According to r2SCAN+rVV10, Ru-99 Moessbauer spectrometry of RuHBr4 [C2/c] has a Ru isomer shift relative to Ru metal of -0.66 mm/s, a Ru quadrupole coupling constant of -1.34 mm/s, an EFG Vzz (Ru) of -17.3 ×10²¹ V/m² and an asymmetry parameter η of the Ru EFG tensor of 0.04.
At the r2SCAN level, Ru-99 Moessbauer spectrometry of V2RuRh [C2/m] shows a Ru isomer shift relative to Ru metal of 0.08 mm/s, a Ru quadrupole coupling constant of -0.13 mm/s, an EFG Vzz (Ru) of -1.71 ×10²¹ V/m² and an asymmetry parameter η of the Ru EFG tensor of 0.17.
At the r2SCAN level, Ru-99 Moessbauer spectrometry of Eu5Ru2O12 [C2/m] shows a Ru isomer shift relative to Ru metal of -0.08 mm/s, a Ru quadrupole coupling constant of -0.14 mm/s, an EFG Vzz (Ru) of -1.81 ×10²¹ V/m² and an asymmetry parameter η of the Ru EFG tensor of 0.94.
At the r2SCAN level, Ru-99 Moessbauer spectrometry of TaFeNiRu [Pmmm] shows a Ru isomer shift relative to Ru metal of 0.03 mm/s, a Ru quadrupole coupling constant of -0.43 mm/s, an EFG Vzz (Ru) of -5.59 ×10²¹ V/m² and an asymmetry parameter η of the Ru EFG tensor of 0.22.
According to r2SCAN+rVV10, Ru-99 Moessbauer spectrometry of RuIBr2 [Amm2] has a Ru isomer shift relative to Ru metal of -0.67 mm/s, a Ru quadrupole coupling constant of 1.10 mm/s, an EFG Vzz (Ru) of 14.2 ×10²¹ V/m² and an asymmetry parameter η of the Ru EFG tensor of 0.13.
According to r2SCAN, the 99Ru Mössbauer spectrum of ScFeRu [Imma] has a Ru isomer shift relative to Ru metal of 0.19 mm/s, a Ru quadrupole coupling constant of -0.42 mm/s, an EFG Vzz (Ru) of -5.45 ×10²¹ V/m² and an asymmetry parameter η of the Ru EFG tensor of 0.27.
According to r2SCAN, Ru-99 Moessbauer spectrometry of Y4RuZn [C2/c] has a Ru isomer shift relative to Ru metal of 0.19 mm/s, a Ru quadrupole coupling constant of 1.02 mm/s, an EFG Vzz (Ru) of 13.2 ×10²¹ V/m² and an asymmetry parameter η of the Ru EFG tensor of 0.36.
At the r2SCAN level, Ru-99 Moessbauer spectrometry of RuPdAl2 [P4/mmm] shows a Ru isomer shift relative to Ru metal of -0.53 mm/s, a Ru quadrupole coupling constant of 0.00 mm/s, an EFG Vzz (Ru) of 0.011 ×10²¹ V/m² and an asymmetry parameter η of the Ru EFG tensor of 0.00.
According to r2SCAN, Ru-99 Moessbauer spectrometry of NiRuCuSi [F-43m] has a Ru isomer shift relative to Ru metal of -0.39 mm/s and a Ru quadrupole coupling constant of 0.00 mm/s.
According to r2SCAN+rVV10, the 99Ru Mössbauer spectrum of Rb4Ru2OCl10 [I4/mmm] has a Ru isomer shift relative to Ru metal of -0.35 mm/s, a Ru quadrupole coupling constant of 0.66 mm/s, an EFG Vzz (Ru) of 8.47 ×10²¹ V/m² and an asymmetry parameter η of the Ru EFG tensor of 0.00.
At the r2SCAN level, Ru-99 Moessbauer spectrometry of BiCuRuO5 [C2/c] shows a Ru isomer shift relative to Ru metal of 0.08 mm/s, a Ru quadrupole coupling constant of 0.40 mm/s, an EFG Vzz (Ru) of 5.16 ×10²¹ V/m² and an asymmetry parameter η of the Ru EFG tensor of 0.20.
At the r2SCAN level, the 99Ru Mössbauer spectrum of ScNi2RuB [P4/mmm] shows a Ru isomer shift relative to Ru metal of -0.23 mm/s, a Ru quadrupole coupling constant of -0.73 mm/s, an EFG Vzz (Ru) of -9.38 ×10²¹ V/m² and an asymmetry parameter η of the Ru EFG tensor of 0.00.